Calculated properties

HSE gives LaInOSe$_{2}$ in P4/nmm a formation enthalpy of -1.98 eV atom⁻¹.
r²SCAN gives La$_{6}$In$_{2}$GaGe in F222 a formation enthalpy of -0.63 eV atom⁻¹.